[r2SCAN with independent particles and HSE06's gap, at 193 nm] MgCa2BaSi2O8 (P-3, No. 147), gap: HSE06, wavelength: 193, thickness: 500: refractive index at 193 nm (for photon energies below the direct gap) = 2.01, double refraction at 193 nm (if that is longer than the direct-gap wavelength) = 0.039